Q: What does r2SCAN+rVV10 give for La2InSe in Cmcm, No. 63?
A: The B_0 is 61 GPa.

Q: What does r2SCAN+U give for Pb2MnV2O8(OH) in P21/m, No. 11?
A: The unsigned quadrupole coupling constant (QCC) of H is 0.198 MHz and the highest NQR transition frequency for H is 0.151 MHz.

Q: What does r2SCAN+rVV10 give for C17H12ClNO2 in P-1?
A: The unsigned quadrupole coupling constant (QCC) of Cl is 69.1 MHz and the highest NQR transition frequency for Cl is 34.6 MHz.

Q: What does r2SCAN+rVV10 shifted to the HSE06 gap give for C14H18CoN12O8 in P-1, No. 2?
A: The E_onset (direct absorption, α = 1/μm) is 3.25 eV, the calculated absorption onset relative to the band gap is 0.03 eV, the E_onset (direct absorption, α = 10/μm) is 3.30 eV, the absorption coefficient at 589 nm from direct transitions is 0.00 per μm and the ideal PCE at 0.5 μm absorber thickness (direct transitions only) is 2.4 %.

Task: estimate the HSE06 result for Zr4O5N2 in P1, No. 1.
Answer: calculated E_g (direct) 3.97 eV and calculated E_g (with SOC) 3.76 eV

Task: estimate the r2SCAN+U result for Zn3MnF8 in Cm, No. 8.
Answer: calculated energy gap 3.2 eV

Q: What does r2SCAN shifted to the HSE06 gap give for Sr3HfTi2O9 in P-3m1, No. 164?
A: The static index of refraction (electronic only) is 2.12, the electronic contribution to the dielectric constant is 4.50, the 589 nm refractive index is 2.18, the long-wavelength Δn is 0.000, the double refraction for 589 nm light is 0.001 and the Abbe's number is 24.

Q: What does r2SCAN give for YWN3 in Pmc21, No. 26?
A: The V/N is 13 A^3/atom.

Q: What does r2SCAN give for Ca2NiPd3 in R-3m, No. 166?
A: The Ca 3d partial density of states at the Fermi level per eV per Ca atom is 0.18, the Ni 3d partial density of states at the Fermi level per eV per Ni atom is 1.24 and the Pd 4d partial density of states at the Fermi level per eV per Pd atom is 0.36.

Q: What does r2SCAN give for Ni2Al2Si in P-3m1?
A: The ε_2 at 3 eV excluding the intraband (Drude) term is 15 and the ε_2 at 5 eV excluding the intraband (Drude) term is 11.

Q: What does r2SCAN give for BaAgIn2Sn in I4mm, No. 107?
A: The reflectance at 450 nm is 63 %, the reflectance at 550 nm is 56 %, the reflectance at 633 nm is 62 % and the reflectance at 650 nm is 62 %.

Q: What does r2SCAN give for Zr6CoP2 in P-62m, No. 189?
A: The principal EFG component V_zz at the Co site is 7.94 ×10²¹ V/m², the (V_xx − V_yy)/V_zz at the Co site is 0.00, the unsigned quadrupole coupling constant (QCC) of Co is 80.7 MHz, the highest NQR transition frequency for Co is 17.3 MHz, the principal EFG component V_zz at the P site is -0.45 ×10²¹ V/m² and the (V_xx − V_yy)/V_zz at the P site is 0.00.